Computed values

Compound & Symmetry & Theory & Result \\
\hline
BaCuO7V2 & Pnma, no. 62 & r2SCAN+U & n(O 2p) per atom summed over filled states 4.9; O 2p-band center vs. VBM (occupied states) -2.44 eV \\
Ca2Ir2Sn3Zn & Cm, no. 8 & DFT (r2SCAN) & n(Sn 5p) per atom summed over filled states 3.1; tin 5p band centre (filled states only, Fermi level at zero) -3.20 eV \\
BaHf4N6 & Cmcm & DFT (r2SCAN) & n(Ba 5p) per atom summed over filled states 5.9; Ba 5p-band center vs. VBM (occupied states) -11.45 eV; n(Hf 5d) per atom summed over filled states 2.1; Hf 5d-band center vs. VBM (occupied states) -3.29 eV; n(N 2p) per atom summed over filled states 4.3; N 2p-band center vs. VBM (occupied states) -2.65 eV \\
AuC2Cr4Ga & P-6m2, no. 187 & DFT (r2SCAN) & n(Cr 3d) per atom summed over filled states 5.0; chromium 3d band centre (filled states only, Fermi level at zero) -2.46 eV; n(Au 5d) per atom summed over filled states 9.6; gold 5d band centre (filled states only, Fermi level at zero) -4.58 eV; n(Ga 4s) per atom summed over filled states 1.2; gallium 4s band centre (filled states only, Fermi level at zero) -6.37 eV \\
N2OZr2 & P1, no. 1 & DFT (r2SCAN) & n(Zr 4d) per atom summed over filled states 1.9; Zr 4d-band center vs. VBM (occupied states) -3.17 eV; n(O 2p) per atom summed over filled states 4.9; O 2p-band center vs. VBM (occupied states) -3.90 eV; n(N 2p) per atom summed over filled states 4.2; N 2p-band center vs. VBM (occupied states) -2.07 eV \\
Sc2Te6Tl3U & C2/m, no. 12 & r2SCAN+rVV10 & n(U 5f) per atom summed over filled states 3.2; U 5f-band center vs. VBM (occupied states) -0.23 eV; n(Te 5s) per atom summed over filled states 1.7; Te 5s-band center vs. VBM (occupied states) -11.29 eV; n(Te 5p) per atom summed over filled states 4.5; Te 5p-band center vs. VBM (occupied states) -2.80 eV \\
BiCuO8W2 & P-1, no. 2 & DFT (r2SCAN) & n(W 5d) per atom summed over filled states 3.1; W 5d-band center vs. VBM (occupied states) -6.31 eV; n(O 2p) per atom summed over filled states 4.9; O 2p-band center vs. VBM (occupied states) -4.86 eV \\
Se3V & P2_1/m, no. 11 & r2SCAN+rVV10 & n(V 3d) per atom summed over filled states 3.8; vanadium 3d band centre (filled states only, Fermi level at zero) -2.02 eV; n(Se 4p) per atom summed over filled states 4.3; selenium 4p band centre (filled states only, Fermi level at zero) -3.49 eV \\